When C$_{12}$H$_{24}$P$_{2}$Te$_{2}$ (space group P$\bar{1}$) is calculated with r2SCAN+D3(BJ) (remark: doubtful: the cells may differ in a second way, such as a distortion that only some of them made, so their differences needn't come from the stated change), the density is 2.016 g/cm³.
When TlInCuCl$_{2}$Br$_{2}$ (space group Cmmm) is calculated with PBEsol, the density is 5.754 g/cm³, the mean distance to the nearest neighbour is 2.650 Å, the lattice constant a is 6.654 Å, the lattice constant b is 16.00 Å and the lattice constant c is 6.649 Å.
We ran r²SCAN on FeRhPd$_{2}$ (space group P4/mmm) and found that its density is 10.91 g/cm³, its mean distance to the nearest neighbour is 2.685 Å, its lattice constant a is 3.798 Å, its lattice constant c is 3.923 Å and its mean distance from the Pd site to its 12 nearest neighbours is 2.715 Å.
When ZrGe$_{2}$ (zirconium digermanide) (space group I4/mmm) is calculated with r²SCAN, the density is 7.233 g/cm³, the mean distance to the nearest neighbour is 2.811 Å, the lattice constant a is 3.420 Å, the lattice constant c is 9.281 Å and the shortest distance from Zr to another atom is 2.938 Å.